rev-vdW-DF2 predicts that Ni(cyclo[C(CHCH3)CHCHCHCH]) adsorbed on Al/Ni-terminated NiAl(110) has a minimum Ni-Ni bond length between adsorbate and surface of 2.35 Å, a d(Ni_ads–Al_surf), shortest of 2.42 Å, a d(C_ads–Al_surf), shortest of 2.11 Å, a maximum C–C bond distance in the adsorbate of 1.53 Å and a longest Ni–C bond in the adsorbed species of 2.21 Å.
rev-vdW-DF2 predicts that Ni(CH3C(O)CHC(CH2)O)(acac) adsorbed on Ni(111) (acac: acetylacetonate) has a minimum Ni-Ni bond length between adsorbate and surface of 2.51 Å, a d(C_ads–Ni_surf), shortest of 1.98 Å, a d(O_ads–Ni_surf), shortest of 2.03 Å, a maximum C–C bond distance in the adsorbate of 1.51 Å, a longest Ni–O bond in the adsorbed species of 2.01 Å and a longest C–O bond in the adsorbed species of 1.38 Å.